Computed values

W at the Σ3 (112)[1-10] symmetric tilt grain boundary in fcc Ir, one solute atom per 0.72 nm²
functional: r2SCAN
remark: this method missed its lab check
energy change on moving the solute from a substitutional site in bulk Ir to the most stable segregation site: 0.10 eV

Cu segregant at the coincidence interface between Ir(111) and β-Si₃N₄(0001), solute occupying the most open Ir site, one per 1.60 nm², surface cells matched 25:3, rotated by 30°, Si₃N₄ strained 3.2% and 3.2%
functional: r2SCAN
remark: not checked against measurements; an idealized interface, with no sites tried inside the Si3N4
E_seg vs. substitutional solute in bulk Ir (E_seg < 0: segregation favored): -0.70 eV

Cl at the coincidence interface of Ir(111) with bcc Ta(110), most favorable interstitial site, one solute per 0.77 nm² of interface, 6:5 coincidence of surface cells, twist angle 19.5°, in-plane strains of 0.8% and -1.3% in Ta
functional: r2SCAN
remark: not checked against measurements; an idealized interface, with no sites tried inside the Ta
E_seg vs. substitutional solute in bulk Ir (E_seg < 0: segregation favored): -2.09 eV

Cl at the Ir(111)/TiN(111) coincidence interface with Ti-terminated TiN, substitutional on Ir (0.5 Å from the interface plane, one solute per 1.02 nm²), 16:13 commensurate cells, misorientation 13.9°, TiN strains 0.8% and 0.8%
functional: r2SCAN
remark: not checked against measurements; an idealized interface, with no sites tried inside the TiN
E_seg vs. substitutional solute in bulk Ir (E_seg < 0: segregation favored): -1.37 eV